Calculated properties

rock salt-type Al0.75Sc0.25N:La (8.33% of cations), fully relaxed, single Al32Sc12La4N48 SQS by DFT (r2SCAN) (remark: the same calculation in r2SCAN+rVV10 missed its lab check) → energy relative to the wurtzite phase 316.1 meV per formula unit
Y-doped layered hexagonal Ga0.75Sc0.25N (12.5% of cation sites, layers held flat), fully relaxed, single Ga30Sc12Y6N48 SQS by DFT (LDA) (remark: not checked against measurements) → energy relative to the wurtzite phase 168.1 meV per formula unit